When interstitial B in rutile TiO2 (P42/mnm) is calculated with HSE06 hybrid DFT, the emission width at 300 K (hole capture at charge +2) is 0.70 eV.
When Cu2InAlSe2S2 (P1) is calculated with r2SCAN meta-GGA, the hole polaron mass is 0.92 m_e.
We ran r2SCAN meta-GGA on Ba2IrAuGe (P4/nmm, No. 129) and found that its quadrupole coupling size (Au) is 325 MHz and its highest NQR line (Au) is 162 MHz.
When a substitutional Gd impurity at the Li site (Gd_Li) in ferroelectric LiTaO3 (R3c, No. 161) (under the most favorable growth conditions for the defect) is calculated with r²SCAN with HSE06 band edges (remark: further charges may be stable), the formation energy with Fermi level in mid gap is -1.83 eV.
We ran r²SCAN+rVV10 on Fd-3m Bi2Ir2O7(100) on I-42m NiSi3P4(100) and found that its interface dipole is -0.69 eV.
When Sc3IrGa5 (Amm2, No. 38) is calculated with r2SCAN meta-GGA, the field gradient Vzz (Ir) is 3.48 ×10²¹ V/m², the field gradient's asymmetry (Ir) is 0.05, the quadrupole coupling size (Ir) is 68.7 MHz and the highest NQR line (Ir) is 34.4 MHz.
We ran DD-RSH-CAM on the O vacancy (V_O) in TiSnO3 (I4/m, No. 87) (Wyckoff site 8h, x = 0.05, y = 0.76, z = 0) (remark: further charges may be stable; By its imaginary polar vibration the perfect crystal would distort at 0 K, and these numbers are for the undistorted form) and found that its transition level above valence band (+2/+1) is 1.57 eV, its transition level below conduction band (+2/+1) is 1.19 eV and its transition level below conduction band (+1/0) is 0.14 eV.
We ran r2SCAN meta-GGA on SrIrAl (Pbcm, No. 57) and found that its field gradient Vzz (Ir) is 16.9 ×10²¹ V/m² and its field gradient's asymmetry (Ir) is 0.21.
When F-43m InSb(100) on P21/c ZrO2(11-1) is calculated with r²SCAN+rVV10 with HSE06 band edges, the valence offset (film less substrate) is 3.99 eV and the conduction offset (film less substrate) is -1.15 eV.
We ran r²SCAN+rVV10 on single-layer MoSe2 contacted by AuAl2(111) and found that its change of vacuum level on adding the sheet is 0.142 eV.
We ran r2SCAN meta-GGA on the 197Au Mössbauer effect in Sc3Au4Si4 (Immm, No. 71) and found that its quadrupole splitting (Au) is -1.06 mm/s, its field gradient Vzz (Au) is -9.88 ×10²¹ V/m² and its field gradient's asymmetry (Au) is 0.31.
When electrons in Cd2SnSiAs4 (I-42m) is calculated with HSE06 with spin–orbit coupling, the highest power factor over relaxation time (300 K) is 3.5 ×10¹⁰ W/(m K² s), the highest power factor over relaxation time (600 K) is 12 ×10¹⁰ W/(m K² s) and the highest power factor over relaxation time (900 K) is 26 ×10¹⁰ W/(m K² s).
We ran r²SCAN with HSE06's shift on amorphous Ge6Te78Se16 (at.%) and found that its computed Tauc gap is 0.727 eV.
We ran HSE06 with spin–orbit coupling on hole carriers in BaSrCaWO6 (P-1, No. 2) (remark: The holes are so heavy that they may hop rather than move in bands, which the calculation assumes) and found that its highest power factor over relaxation time (300 K) is 18 ×10¹⁰ W/(m K² s), its highest power factor over relaxation time (600 K) is 20 ×10¹⁰ W/(m K² s) and its highest power factor over relaxation time (900 K) is 22 ×10¹⁰ W/(m K² s).
We ran r2SCAN meta-GGA on PdAuF6 (P2_1/c, No. 14) and found that its field gradient Vzz (Au) is -29.5 ×10²¹ V/m², its field gradient's asymmetry (Au) is 0.14, its quadrupole coupling size (Au) is 391 MHz and its highest NQR line (Au) is 196 MHz.
When the InGaP2(112) [zincblende (110)]/Bi2GeO5(110) heterointerface is calculated with r²SCAN+rVV10 with HSE06 band edges (remark: this method missed its lab check), the conduction offset (film less substrate) is 0.56 eV.